crystal  system  method  remark  result
aqueous Si-N acid hydrolysis of Si(NH2)F2-N(SiH3)2 (SiN cluster model) with H3O⁺  3 further explicit waters, etchant at 1 mol/L, associative path  ωB97M-V/C-PCM//B3LYP-D4  this method missed its lab check; the change with temperature is unreliable; ωB97M-V's Si-N barriers are far below those from measured etch rates  log10 of the Eyring rate constant per bond (s⁻¹) at 80 °C and 1 M etchant 6.7; log10 of the Eyring rate constant per bond (s⁻¹) at 160 °C and 1 M etchant 6.1
the aqueous oxidation of the Si-Ge bond of SiH2(OH)-Ge(SiH3)3 (a cluster model of SiGe) by H2O2  3 further explicit waters, etchant at 1 mol/L, multistep oxidation  PBE0-D3(BJ)/SMD//B3LYP-D4  this method missed its lab check; the change with temperature is unreliable; ωB97M-V's barriers for Ge and SiGe are far above those from measured etch rates  log10 of the Eyring rate constant per bond (s⁻¹) at 80 °C and 1 M etchant -0.2
Si nitride Si-N bond cleavage by H2PO4⁻ (Si(OH)3-NH2 cluster, aqueous phase)  3 further explicit waters, etchant at 1 mol/L, associative path  LC-ωPBE-D3(BJ)/SMD//B3LYP-D4  this method missed its lab check; the change with temperature is unreliable; ωB97M-V's Si-N barriers are far below those from measured etch rates  log10 of the Eyring rate constant per bond (s⁻¹) at 80 °C and 1 M etchant 7.8; log10 of the Eyring rate constant per bond (s⁻¹) at 160 °C and 1 M etchant 7.1
Si–H bond oxidation by peracetic acid (PAA) in water for the Si(GeH3)F2-H cluster model of SiGe  3 further explicit waters, etchant at 1 mol/L, multistep oxidation  LC-ωPBE-D3(BJ)/SMD//B3LYP-D4  this method missed its lab check; the change with temperature is unreliable  log10 of the Eyring rate constant per bond (s⁻¹) at 80 °C and 1 M etchant -1.9
cleavage of the Si–Cl bond by water, assisted by NH3, in the Si(SiH3)3–Cl cluster model of halogen-etched silicon in aqueous solution  3 further explicit waters, etchant at 1 mol/L, associative path  r²SCAN-D4/SMD//B3LYP-D4  this method missed its lab check; the change with temperature is unreliable; rough, as its top isn't a saddle  log10 of the Eyring rate constant per bond (s⁻¹) at 80 °C and 1 M etchant 6.8
reaction of HCl with Ga(OH)2(H2O)–NH2 (model compound for GaN) that cleaves the Ga–N linkage in aqueous solution  3 further explicit waters, etchant at 1 mol/L, its parts already together, a path on which the metal first binds the new group  LC-ωPBE-D3(BJ)/SMD//B3LYP-D4  this method missed its lab check; the change with temperature is unreliable; the metal has fewer neighbors than in many solids, so may react far more easily than its film; the metal may hold too few waters; ωB97M-V's barriers on metals are below measured ones  base-10 logarithm of the per-bond Eyring rate in s⁻¹ at 80 °C and a pre-associated etchant concentration of 1 mol L⁻¹ 6.4
aqueous reaction of water with the InN model cluster In(OH)F(H2O)-NHIn(OH)2(H2O) that breaks the In–N bond  3 further explicit waters, in pure water, hydrolysis  r²SCAN-D4/SMD//B3LYP-D4  this method missed its lab check; the change with temperature is unreliable; the metal has fewer neighbors than in many solids, so may react far more easily than its film; the metal may hold too few waters; ωB97M-V's barriers on metals are below measured ones; forms with a further bridge, which can be much lower, were left out  log10 of the per-bond transition state theory rate in s⁻¹ at 80 °C in pure H2O 2.8; log10 of the per-bond transition state theory rate in s⁻¹ at 160 °C in pure H2O 4.7
breaking of the Si-Si bond by HF in aqueous solution (SiGe modeled as the cluster SiH(GeH3)2-SiH3)  3 further explicit waters, etchant at 1 mol/L, direct path with no adduct  PBE0-D3(BJ)/SMD//B3LYP-D4  this method missed its lab check; the change with temperature is unreliable  log10 of the Eyring rate constant per bond (s⁻¹) at 80 °C and 1 M etchant -7.1
the aqueous oxidation of the In-P bond of InCl2(H2O)-PH2 (a cluster model of InP) by Br2  3 further explicit waters, etchant at 1 mol/L, multistep oxidation  PBE0-D3(BJ)/SMD//B3LYP-D4  this method missed its lab check; the change with temperature is unreliable; rough, as its top isn't a saddle; the metal has fewer neighbors than in many solids, so may react far more easily than its film; the metal may hold too few waters; ωB97M-V's barriers on metals are below measured ones  log10 of the Eyring rate constant per bond (s⁻¹) at 80 °C and 1 M etchant 7.9
aqueous-phase reaction of F⁻ with SiH2(SiH3)-SiH3 (Si cluster model) that breaks the Si-Si bond  3 further explicit waters, etchant at 1 mol/L, associative path  ωB97M-V/C-PCM//B3LYP-D4  this method missed its lab check; the change with temperature is unreliable; rough, as its top isn't a saddle  log10 of the Eyring rate constant per bond (s⁻¹) at 80 °C and 1 M etchant -2.5
reaction of NH3 with Ge(OH)3–OGe(OH)3 (model compound for GeO2) that cleaves the Ge–O linkage in aqueous solution  3 further explicit waters, etchant at 1 mol/L, associative path  r²SCAN-D4/SMD//B3LYP-D4  this method missed its lab check; the change with temperature is unreliable  log10 of the Eyring rate constant per bond (s⁻¹) at 80 °C and 1 M etchant 5.4
the aqueous cleavage of the Ge-Ge bond of Ge(GeH3)2(OH)-GeH3 (a cluster model of germanium) by water  3 further explicit waters, in pure water, direct path with no adduct  ωB97M-V/C-PCM//B3LYP-D4  this method missed its lab check; the change with temperature is unreliable; rough, as its top isn't a saddle; ωB97M-V's barriers for Ge and SiGe are far above those from measured etch rates  log10 of the per-bond transition state theory rate in s⁻¹ at 80 °C in pure H2O -11.6; log10 of the per-bond transition state theory rate in s⁻¹ at 160 °C in pure H2O -8.6
breaking of the Ge-O bond in a cluster model of GeO2, GeF3-OGe(OH)3, on reaction with F⁻ in the aqueous phase  3 further explicit waters, etchant at 1 mol/L, associative path  ωB97M-V/C-PCM//B3LYP-D4  this method missed its lab check; the change with temperature is unreliable  log10 of the Eyring rate constant per bond (s⁻¹) at 80 °C and 1 M etchant 6.6
breaking of the Si-N bond of the SiN_x model cluster Si(NH2)2(OH)-N(SiH3)2 by the HF/H3O⁺ pair in water  3 further explicit waters, etchant at 1 mol/L, its parts already together, associative path  ωB97M-V/C-PCM//B3LYP-D4  this method missed its lab check; the change with temperature is unreliable; probably overstates the barrier, as another protonated group would leave first; ωB97M-V's Si-N barriers are far below those from measured etch rates  base-10 logarithm of the per-bond Eyring rate in s⁻¹ at 80 °C and a pre-associated etchant concentration of 1 mol L⁻¹ 5.3
the aqueous cleavage of the Ge-Si bond of Ge(SiH3)(OH)2-SiH3 (a cluster model of SiGe) by F⁻  1 further explicit water, etchant at 1 mol/L, associative path  PBE0-D3(BJ)/SMD//B3LYP-D4  this method missed its lab check; the change with temperature is unreliable; with so few waters the separated reactants lie too high, so the etchant seems too reactive; ωB97M-V's barriers for Ge and SiGe are far above those from measured etch rates  log10 of the Eyring rate constant per bond (s⁻¹) at 80 °C and 1 M etchant -0.9
NH3-assisted hydrolysis of the Ge–Si bond in the SiGe cluster model Ge(SiH3)(OH)2-SiH3 in aqueous solution  3 further explicit waters, etchant at 1 mol/L, associative path  LC-ωPBE-D3(BJ)/SMD//B3LYP-D4  this method missed its lab check; the change with temperature is unreliable; ωB97M-V's barriers for Ge and SiGe are far above those from measured etch rates  log10 of the Eyring rate constant per bond (s⁻¹) at 80 °C and 1 M etchant -6.2
aqueous cleavage of the Si-N bond of Si(NHSiH3)2(OH)-NHSiH3 (a cluster model of silicon nitride) by NH2OH (by its O)  3 further explicit waters, etchant at 1 mol/L, associative path  PBE0-D3(BJ)/SMD//B3LYP-D4  this method missed its lab check; the change with temperature is unreliable; ωB97M-V's Si-N barriers are far below those from measured etch rates  log10 of the Eyring rate constant per bond (s⁻¹) at 80 °C and 1 M etchant 2.6
aqueous cleavage of the Si-Si bond of SiH(NH2)2-SiH3 (a cluster model of silicon-rich nitride) by HF2⁻  3 further explicit waters, etchant at 1 mol/L, associative path  LC-ωPBE-D3(BJ)/SMD//B3LYP-D4  this method missed its lab check; the change with temperature is unreliable; probably overstates the barrier, as another protonated group would leave first  log10 of the Eyring rate constant per bond (s⁻¹) at 80 °C and 1 M etchant 2.0
oxidation of the Ge–H bond in the Ge cluster model Ge(GeH3)F2-H by H2O2 in aqueous solution  3 further explicit waters, etchant at 1 mol/L, multistep oxidation  LC-ωPBE-D3(BJ)/SMD//B3LYP-D4  this method missed its lab check; the change with temperature is unreliable; ωB97M-V's barriers for Ge and SiGe are far above those from measured etch rates  log10 of the Eyring rate constant per bond (s⁻¹) at 80 °C and 1 M etchant -11.7
Ge-H bond breaking on germanium with H2O as the attacking species (GeH(GeH3)2-H cluster, aq.)  2 further explicit waters, in pure water, direct path with no adduct  PBE0-D3(BJ)/SMD//B3LYP-D4  this method missed its lab check; the change with temperature is unreliable; ωB97M-V's barriers for Ge and SiGe are far above those from measured etch rates  log10 of the per-bond transition state theory rate in s⁻¹ at 80 °C in pure H2O -19.5; log10 of the per-bond transition state theory rate in s⁻¹ at 160 °C in pure H2O -15.1
H3O⁺-assisted Si–O bond cleavage by HF in the low-k organosilicate cluster model Si(CH3)2(OH)-OSi(OH)3 in aqueous solution  3 further explicit waters, etchant at 1 mol/L, its parts already together, direct path with no adduct  ωB97M-V/C-PCM//B3LYP-D4  this method missed its lab check; the change with temperature is unreliable; a lower path may exist  base-10 logarithm of the per-bond Eyring rate in s⁻¹ at 80 °C and a pre-associated etchant concentration of 1 mol L⁻¹ -1.4
breaking of the Ge-Si bond in a cluster model of SiGe, Ge(OH)3-SiH3, on reaction with F⁻ in the aqueous phase  3 further explicit waters, etchant at 1 mol/L, associative path  PBE0-D3(BJ)/SMD//B3LYP-D4  this method missed its lab check; the change with temperature is unreliable; ωB97M-V's barriers for Ge and SiGe are far above those from measured etch rates  log10 of the Eyring rate constant per bond (s⁻¹) at 80 °C and 1 M etchant -9.3
oxidation of the Ge–Si bond in the SiGe cluster model Ge(SiH3)(OH)2-SiH3 by HO2⁻ in water  no further explicit waters, etchant at 1 mol/L, multistep oxidation  DLPNO-CCSD(T)/CBS//B3LYP-D4 plus ωB97M-V/SMD solvation  this method missed its lab check; the change with temperature is unreliable; with so few waters the separated reactants lie too high, so the etchant seems too reactive; ωB97M-V's barriers for Ge and SiGe are far above those from measured etch rates  log10 of the Eyring rate constant per bond (s⁻¹) at 80 °C and 1 M etchant 8.3
the aqueous oxidation of the Si-Si bond of SiH(SiH3)2-SiH3 (a cluster model of silicon) by H2O2  3 further explicit waters, etchant at 1 mol/L, multistep oxidation  ωB97M-V/C-PCM//B3LYP-D4  this method missed its lab check; the change with temperature is unreliable  log10 of the Eyring rate constant per bond (s⁻¹) at 80 °C and 1 M etchant -9.4
aqueous cleavage of the Si-F bond of Si(OSiH3)(OH)2-F (a cluster model of fluorinated SiO2) by acid hydrolysis with H3O⁺  3 further explicit waters, etchant at 1 mol/L, associative path  DLPNO-CCSD(T)/CBS//B3LYP-D4 plus ωB97M-V/SMD solvation  this method missed its lab check; the change with temperature is unreliable; probably too high, as the hydronium must stay beside the bond  log10 of the Eyring rate constant per bond (s⁻¹) at 80 °C and 1 M etchant -5.5; log10 of the Eyring rate constant per bond (s⁻¹) at 160 °C and 1 M etchant -4.1
the aqueous oxidation of the In-N bond of InCl2(H2O)-NH2 (a cluster model of InN) by H2O2  3 further explicit waters, etchant at 1 mol/L, multistep oxidation  LC-ωPBE-D3(BJ)/SMD//B3LYP-D4  this method missed its lab check; the change with temperature is unreliable; the metal has fewer neighbors than in many solids, so may react far more easily than its film; the metal may hold too few waters; ωB97M-V's barriers on metals are below measured ones  log10 of the Eyring rate constant per bond (s⁻¹) at 80 °C and 1 M etchant -13.0
aqueous-phase reaction of F⁻ with Si(OH)3-SiH3 (Si cluster model) that breaks the Si-Si bond  4 further explicit waters, etchant at 1 mol/L, associative path  ωB97M-V/C-PCM//B3LYP-D4  this method missed its lab check; the change with temperature is unreliable  log10 of the Eyring rate constant per bond (s⁻¹) at 80 °C and 1 M etchant 6.2
Ge-H bond oxidation by H2O2 in water (SiGe cluster model GeH2(SiH3)-H)  3 further explicit waters, etchant at 1 mol/L, one-step oxidation  PBE0-D3(BJ)/SMD//B3LYP-D4  this method missed its lab check; the change with temperature is unreliable; B3LYP-D4 and ωB97M-V disagree, so the saddle may be misplaced; ωB97M-V's barriers for Ge and SiGe are far above those from measured etch rates  log10 of the Eyring rate constant per bond (s⁻¹) at 80 °C and 1 M etchant -7.9
Si-O bond-breaking step for hydridosilsesquioxane (cluster model SiH(OH)2-OSiH3) reacting with F⁻ in water  3 further explicit waters, etchant at 1 mol/L, associative path  PBE0-D3(BJ)/SMD//B3LYP-D4  this method missed its lab check; the change with temperature is unreliable  log10 of the Eyring rate constant per bond (s⁻¹) at 80 °C and 1 M etchant 3.5
rupture of the Si–O bond of Si(OH)2F-OSiH3 (a molecular model of SiO2) by F⁻-assisted water attack in aqueous medium  3 further explicit waters, etchant at 1 mol/L, associative path  ωB97M-V/C-PCM//B3LYP-D4  this method missed its lab check; the change with temperature is unreliable  log10 of the Eyring rate constant per bond (s⁻¹) at 80 °C and 1 M etchant 5.8
cleavage of the Ge–O bond by H3PO4 in water for the Ge(OH)2F-OSiH3 cluster model of oxidized SiGe  3 further explicit waters, etchant at 1 mol/L, associative path  LC-ωPBE-D3(BJ)/SMD//B3LYP-D4  this method missed its lab check; the change with temperature is unreliable  log10 of the Eyring rate constant per bond (s⁻¹) at 80 °C and 1 M etchant 3.8; log10 of the Eyring rate constant per bond (s⁻¹) at 160 °C and 1 M etchant 3.4
breaking of the Si-C bond in a cluster model of SiC or SiCO, Si(OH)3-CH2SiH3, by H2O in the aqueous phase  4 further explicit waters, in pure water, associative path  r²SCAN-D4/SMD//B3LYP-D4  this method missed its lab check; the change with temperature is unreliable  log10 of the per-bond transition state theory rate in s⁻¹ at 80 °C in pure H2O -13.1; log10 of the per-bond transition state theory rate in s⁻¹ at 160 °C in pure H2O -10.3